{"formula": "Mg(OH)2 (magnesium hydroxide)", "sg": "Pmn21", "xc": "vdW-DF-cx", "net magnetic moment μ [Bohr magnetons per atom]": 0.00}
{"formula": "NaMnWCl6", "sg": "P312", "xc": "r2SCAN+U", "density ρ [g/cc]": 3.57, "E_hull (compound itself excluded from the hull) [meV atom⁻¹]": -7}